Simulation summary

Compound, Symmetry, System, Method, Remark, Result
In₄AlAs₄Sb, "R3m, no. 160", lattice parameters set to In₄AlP₄Sb values, DFT (r2SCAN), doubtful: the gap is so narrow that the bands may be crossed or inverted, theoretical bandgap 0.0 eV
V₄Mo, "R-3m, no. 166", under an applied pressure of 12 GPa, DFT (PBEsol), -, electronic density of states near the Fermi level (within about 0.2 eV) 1.257 states/eV per atom
PbGe₃Si₂N₈, "R3m, no. 160", -, DFT (r2SCAN), without LO-TO splitting, highest phonon wavenumber at q = 0 (without LO–TO splitting) 956 cm^-1
ScPS, P4/nmm, on the lattice of ScAsS, vdW-DF3-opt2, -, theoretical bandgap 0.0 eV